Computed values

α-Ge, point defect Si_Ge, global-minimum configuration found for each charge state by r2SCAN -> relaxation volume in charge state 0 -3.3 Å³, biaxial strain coefficient of the formation energy, (001) plane, tensile strain positive, charge state q = 0 19 meV/%, ∂E_form/∂ε for [110] uniaxial loading with free lateral relaxation, tensile strain positive, charge 0 9 meV/%
amorphous indium gallium zinc oxide with an atomic ratio of In:Ga:Zn = 2:1:1, In atom (with a share of the trapped electrons; neighbours O at 2.17, 2.18 and 2.44 Å; H at 2.10 Å; nearest metal In at 3.03 Å; 1.89 Å from the defect) at an O vacancy holding one H (charge -1; as H on metal; the missing O was bonded to 2 In and 1 Ga; nearest metals In at 1.9 Å, Ga at 2.1 Å, In at 2.3 Å, Zn at 2.7 Å and Zn at 3.2 Å) by r2SCAN (remark: a learned potential made the glass; it may ionize in a larger cell; metals trap two of the electrons, and in HSE06 such forms are almost never as stable as charge +1) -> Δns in the atomic sphere relative to the same atom without the defect 0.17
β-Ga2O3 [C2/m], N_O-Ge_Ga complex, q = 0, sites: Ga (4 O at 1.84–1.87 Å) and O (4 Ga at 1.87–2.07 Å) by r2SCAN (remark: such values missed their lab check) -> mean initial-state O 1s binding energy shift of 2 atoms at 2.3 Å from the defect centre, relative to the pristine crystal 0.59 eV, O 1s XPS binding energy shift from the pristine host (initial-state approximation, one atom 2.4 Å away from the defect center) 0.54 eV, mean initial-state O 1s binding energy shift of 4 atoms at 3.0 Å from the defect centre, relative to the pristine crystal -0.14 eV, mean initial-state O 1s binding energy shift of 3 atoms at 3.4 Å from the defect centre, relative to the pristine crystal -0.25 eV
InGaZnO4 (amorphous), Ga atom (neighbours O at 1.83, 1.84 and 1.92 Å; H at 1.62 Å; nearest metal In at 3.08 Å; 1.62 Å from the defect) at an O vacancy holding two H (charge +2; as one H on metal and a hydroxyl; the missing O was bonded to 2 In and 1 Ga; nearest metals Ga at 1.8 Å, In at 2.1 Å, In at 3.0 Å, Ga at 3.7 Å and Ga at 3.7 Å) by HSE06 ΔSCF on r²SCAN geometries (remark: not checked against measurements; a learned potential made the glass; without the cell's charged background, about 0.2 eV higher per unit of positive charge) -> Ga 2p binding energy relative to the average for gallium in the defect-free film 0.34 eV
ScAl7N8 [Cm], B on Al's site, an ordered alloy, on the 4b site with 4 N neighbours at a mean 1.89 Å by DD-RSH-CAM (remark: this charge state isn't settled) -> distance between B and its nearest neighbor N in the +2 charge state 1.57 Å, distance of the B atom from the lattice site, charge +2 0.29 Å, distance between B and its nearest neighbor N in the +1 charge state 1.50 Å, distance of the B atom from the lattice site, charge +1 0.53 Å, distance between B and its nearest neighbor N in the 0 charge state 1.62 Å, distance of the B atom from the lattice site, charge 0 0.05 Å
α-quartz SiO2 [P3221], B on Si's site next to a vacancy of O, charge 0, spin 1/2, about C1 symmetry, nucleus: B with 3 O at 1.36 to 1.37 Å, part of the defect, 3.6 Å from the atom with the most spin by r²SCAN on HSE06 geometries -> e²qQ/h for ¹¹B 3.31 MHz, ∫(ρ↑ − ρ↓) dV over the atom's Voronoi cell 0.022 electrons
IrO2 [P42/mnm], Al migration by the vacancy mechanism, on Ir's site, paired with a vacancy of Ir by optB86b-vdW on r²SCAN geometries (remark: not checked against measurements) -> solute–vacancy binding energy (positive = attractive) -0.03 eV
Ru(0001) (clean surface), tetrakis(dimethylamido)hafnium adsorbed on a full inhibitor layer of methanethiol (bound by MeSH → CH3S* + ½ H2; 6.3 per nm²), 1.57 nm² supercell by r²SCAN+rVV10 -> closest Hf···H contact, Hf of the molecule to H of an inhibitor 3.46 Å, z(Hf, precursor) − z(top heavy atom, undisturbed layer) 3.9 Å, net Bader charge on the adsorbed molecule 0.01 e
GaN in the flat-layer P6_3/mmc-type hexagonal structure (planarity imposed), 16.7% of cation sites occupied by Y, 0% biaxial strain relative to the wurtzite phase's (0001) plane, one Ga40Y8N48 SQS cell by r²SCAN+rVV10 (remark: not checked against measurements) -> film energy relative to the wurtzite-type film 446.6 meV per formula unit
bare C54-TiSi2(001), H2O adsorbed on a full inhibitor layer of (dimethylamino)trimethylsilane (bound by SiMe3(NMe2) → SiC3H9* + C2H6N*; 1.3 per nm²), 1.57 nm² cell by rev-vdW-DF2//r²SCAN+rVV10 (remark: r2SCAN+rVV10 missed its lab check on layers' densities and losses; the slab has a lower form) -> molecular ΔE_ads (negative for binding) -0.65 eV
bare W(110), Co atom (in C6H5CoO; bonded to 6 C, and to 3 W of the surface) of the adsorbed product of the step CoCp(CO)2 → Co(C5H5)(CO)* + CO*, coverage 0.88 per nm² by PBEsol ΔSCF on r²SCAN+rVV10 geometries (remark: not checked against measurements; the product may have lower forms; less sure for a transition metal in a compound) -> core-level Co 2p3/2 binding-energy shift (relative to Co bonded to 7 C in gaseous CoCp(CO)2, after adding the adsorbate-free surface's work function) -2.48 eV
amorphous indium gallium zinc oxide with an atomic ratio of In:Ga:Zn = 1:2:1, O atom (neighbours Ga at 1.81 Å (which has 3 O), Ga at 1.84 Å (4 O); 2.44 Å from the defect) at interstitial H (charge 0; as H on metal; nearest metals Ga at 1.7 Å, Ga at 2.7 Å, In at 2.9 Å, Ga at 3.0 Å and Ga at 3.1 Å) by LAK on r²SCAN geometries (remark: a learned potential made the glass; this form is never the stable one in HSE06) -> one-third of the trace of the ¹⁷O hyperfine tensor -25.0 MHz, ¹⁷O hyperfine tensor eigenvalue closest to zero 15.0 MHz, ¹⁷O HFC tensor principal value of intermediate magnitude 16.0 MHz, principal ¹⁷O hyperfine coupling constant of largest magnitude -108 MHz
TiO2 with a rutile-type crystal structure, film with +2% biaxial strain in the (111) plane, C2/c symmetry, ideal rutile frame with a ≤ b, single-domain state at constant strain and 0 K by LDA (remark: the same calculation in r2SCAN+rVV10 missed its lab check; functionals give different space groups; undoped rutile TiO2 comes out much too soft) -> lowest principal static dielectric constant 161, intermediate principal static relative permittivity 202, largest principal static dielectric constant 930
BF3 in solid form, P-1 molecular crystal with 8 formula units in the primitive unit cell by rev-vdW-DF2 (remark: this method missed its lab check on differences between like compounds; this functional's sublimation energies depend on the pseudopotentials) -> sublimation energy excluding zero-point and thermal contributions 26.8 kJ/mol, molar sublimation enthalpy Δ_subH_m(298 K) 22.1 kJ/mol, static sublimation energy without molecular relaxation 26.9 kJ/mol, conformational energy change from the in-crystal to the relaxed gas-phase geometry -0.2 kJ/mol
wz-AlN with a cation-site Lu concentration of 4.17%, zero pressure, one Al46Lu2N48 SQS by r²SCAN+rVV10 -> V per cation 21.18 Å³, c/a ratio 1.597, average internal parameter u 0.3825
beta-Si3N4, O_i-Al_Si complex, charge +1, spin 1, about C1 symmetry, nucleus: N with 3 Si at 1.74 to 1.76 Å, 2.8 Å from the atom with the most spin by r²SCAN on HSE06 geometries (remark: in a test radical the isotropic part was over 25% off the all-electron value) -> isotropic part of the nitrogen-14 hyperfine tensor 5.45 MHz, dipolar hyperfine coupling T of ¹⁴N (A∥ = A_iso + 2T) 3.87 MHz
non-crystalline HfO2 with 6.7 surface OH groups per square nanometer, bis(cyclopentadienyl)dimethylhafnium adsorbed on a full inhibitor layer of (dimethylamino)trimethylsilane (bound by SiMe3(NMe2) + H* → SiC3H9* + C2H7N; 2.5 per nm²), 1.19 nm² supercell by ωB97M-V//r²SCAN+rVV10 (remark: not checked against measurements; one patch of a glass that a learned potential made) -> molecular ΔE_ads (negative for binding) -0.89 eV
unsupported (001) nanosheet comprising 2 cationic layers of orthorhombic Pca21-ZrO2, bulk P ∥ c, 2 H2O/face taken up in a 27 Å² cell, P+ and P− faces as cut by r²SCAN+rVV10 (remark: not checked against measurements; the film left that phase as it relaxed, and what it became depends on the search) -> layer-averaged cation Bader charge (cation layer 1, numbered from the positive face of the polarisation) 2.71 e, layer-averaged cation Bader charge (cation layer 2, numbered from the positive face of the polarisation) 2.71 e
interstitial oxygen in amorphous indium gallium oxide (In:Ga = 1:1), site whose q = 0 relaxed structure is a peroxide, cation distances 2.00 Å (Ga) and 2.16 Å (In) for one O, 2.22, 2.34 and 2.53 Å (all In) for the other by HISS (remark: a learned potential made the glass; not checked against measurements, and a related check on crystals missed; a single hole may be bound too weakly; one site in one model) -> defect correlation energy U_eff -0.71 eV
product adduct in the gas-phase ligand-exchange reaction of AlH(CH3)2 with AlI3 to give AlH(CH3)I and Al(CH3)I2, multiplicity = 1 by ωB97M-V//ωB97X-D3(BJ) (remark: not checked against measurements) -> enthalpy relative to the separated reactants at 298 K -144.1 kJ/mol
amorphous In-Ga-Zn oxide (In:Ga:Zn = 5:1:6), O atom (neighbours In at 2.09 Å (which has 4 O), In at 2.15 Å (5 O), In at 2.21 Å (5 O), In at 2.44 Å (6 O); 1.77 Å from the defect) at an O vacancy (charge +2; the missing O was bonded to 4 In; nearest metals In at 1.7 Å, In at 2.1 Å, In at 2.3 Å, In at 2.5 Å and Zn at 3.2 Å) by LAK on r²SCAN geometries (remark: such values missed their lab check; a learned potential made the glass; includes a lasting rearrangement of the glass) -> ¹⁷O quadrupole coupling C_Q (eQV_zz/h) -2.94 MHz, asymmetry parameter η of the electric field gradient tensor 0.77
third transition state in the aqueous cleavage of the Al-O bond of Al(OH)2(H2O)-OSi(OH)3 (a cluster model of a silicate of Al) by oxalic acid, 3 further explicit waters, etchant at 1 mol/L, a path on which the metal first binds the new group; at this point: H transfer by B3LYP-D4/C-PCM -> length of the Al–O bond to the leaving group 1.891 Å, imaginary frequency magnitude 402 cm⁻¹
otherwise H-covered Si(111), band of the Si-P stretch of PH2 bonded to Si (mixed with the motion of the slab's own bonds; one mode per cell) at the reacting site after the step PH3(g) → PH2* + H* (at two neighbouring top atoms (bare Si and bare Si)), 1.2 nm² cell by PBEsol (remark: the product may have lower forms) -> avg. bond length (stretching bonds) 2.275 Å
aqueous cleavage of the Si-Si bond of SiF-Si at a corner of a ten-atom cage cut from silicon and capped with H, as on a (111) face (a cluster model of silicon) by water, 3 additional explicit water molecules, pure water, associative mechanism by LC-ωPBE-D3(BJ)/SMD//B3LYP-D4 (remark: this method missed its lab check) -> Gibbs free energy of the reactant complex relative to the separated reactants at 25 °C 23.1 kJ/mol, relative Gibbs energy of TS1 (Si-O formation, 25 °C, separated reactants taken as zero) 84.7 kJ/mol, Gibbs free energy of the intermediate (adduct) relative to the separated reactants at 25 °C 74.0 kJ/mol, TS2 free energy relative to the sum of the isolated reactants (Si-Si breaking, transfer of 2 H, T = 25 °C) 117.9 kJ/mol, Gibbs free energy of the product complex relative to the separated reactants at 25 °C -47.2 kJ/mol